DFT results

## SiOCH, modeled as methylated amorphous SiO2 with 2.8 Si-CH3 and 1.4 OH per nm², reaction BuSH → SBu* + H* (by S-H scission, opening one of the surface's Si-O bonds; BuSH = butanethiol), slab cell with a surface area of 1.45 nm²
r²SCAN+rVV10 results
remark: one patch of a glass that a learned potential made; the slab may have a lower form
Bader charge of the reacting Si atom at the transition state: 3.26 e
Bader charge of the reacting O atom at the transition state: -1.56 e
Bader charge of the reacting S atom at the transition state: -0.54 e
Bader charge of the reacting H atom at the transition state: 0.45 e

## β-Si3N4(0001) with 6.0 × 10¹⁴ NH2/cm² and 6.0 × 10¹⁴ NH/cm², etch step (*N)2(*NH)Si(OH) + HCl(g) → (*N)2(*NH)SiCl + H2O(g) (HCl replacing OH), 1.50 nm² slab model
r²SCAN+rVV10 results
remark: charges from the smooth valence density
Bader charge of the reacting Si atom at the transition state: 2.94 e
Bader charge of the reacting O atom at the transition state: -1.34 e
Bader charge of the reacting Cl atom at the transition state: -0.74 e
Bader charge of the reacting H atom at the transition state: 0.65 e

## otherwise H-covered (11-20) surface of 4H-SiC, reaction H2(g) + Cl* → H* + HCl(g) (exchange with a surface group; the two bonds swap partners) at a surface Si atom, H on an adjacent C, 1.07 nm² surface cell
r²SCAN+rVV10 results
Bader charge of the reacting Si atom at the transition state: 2.84 e
Bader charge of the reacting Cl atom at the transition state: -0.70 e

## clean InN(0001) 2x2, In adatom model, reaction SiH4(g) → SiH3* + H* (dissociative adsorption; SiH3 goes to the In adatom and H to the In rest atom) at an adatom and the nearest rest atom (bare In and bare In), lateral cell area of 1.30 nm²
r²SCAN+rVV10 results
remark: other bonds change too
Bader charge of the reacting Si atom at the transition state: 1.72 e
Bader charge of the reacting H atom at the transition state: -0.42 e